Computed values

1. α-Al2O3 (R-3c), Hf on Al's site, charge 0, spin 1/2, about C3 symmetry, nucleus: Al with 6 O at 1.82 to 1.99 Å, 2.91 Å from the atom with the most spin, mean of 3 alike: PBEsol on HSE06 geometries (remark: the isotropic part lacks core polarization) ²⁷Al Fermi contact coupling A$_{iso}$ 27.0 MHz, ²⁷Al anisotropic hyperfine constant b (A∥ = a + 2b) 0.40 MHz
2. wurtzite aluminum nitride, vacancy-carbon pair ($\mathrm{V_{N}}$–$\mathrm{C_{N}}$), charge +1, spin 1/2, about Cs symmetry, nucleus: Al with 4 N at 1.87 to 1.91 Å, 2.98 Å from the atom with the most spin, mean of 2 alike: HSE06 hybrid DFT (remark: rough, as it's sensitive to the k-mesh; the isotropic part lacks core polarization) ²⁷Al Fermi contact coupling A$_{iso}$ 8.64 MHz, ²⁷Al anisotropic hyperfine constant b (A∥ = a + 2b) 0.57 MHz
3. rutile (titanium dioxide), vacancy-aluminum pair ($\mathrm{V_{O}}$–$\mathrm{Al_{Ti}}$), charge +2, spin 1/2, about C1 symmetry, nucleus: Al with 5 O at 1.77 to 1.92 Å, part of the defect, 1.92 Å from the atom with the most spin: HSE06 hybrid DFT (remark: the isotropic part lacks core polarization) ²⁷Al Fermi contact coupling A$_{iso}$ -21.2 MHz, ²⁷Al anisotropic hyperfine constant b (A∥ = a + 2b) 1.19 MHz
4. diamond cubic silicon (Fd$\bar{3}$m, #227), carbon-aluminum pair ($\mathrm{C_{i}}$–$\mathrm{Al_{Si}}$), charge 0, spin 1/2, about C2v symmetry, nucleus: Al with 1 C at 1.88 Å and 2 Si at 2.35 Å, part of the defect, 1.88 Å from the atom with the most spin: DD-PBE0 on HSE06 geometries (remark: the isotropic part lacks core polarization) ²⁷Al Fermi contact coupling A$_{iso}$ -31.2 MHz, ²⁷Al anisotropic hyperfine constant b (A∥ = a + 2b) 0.79 MHz
5. 4H-SiC (P63mc), Al on Si's site next to interstitial O, 4H polytype, charge 0, spin 1/2, on the quasi-cubic site of Si, about Cs symmetry, nucleus: Al with 1 O at 1.86 Å and 4 C at 1.93 to 2.36 Å, part of the defect, 2.36 Å from the atom with the most spin: PBEsol on HSE06 geometries (remark: the isotropic part lacks core polarization) ²⁷Al Fermi contact coupling A$_{iso}$ 0.41 MHz, ²⁷Al anisotropic hyperfine constant b (A∥ = a + 2b) 0.85 MHz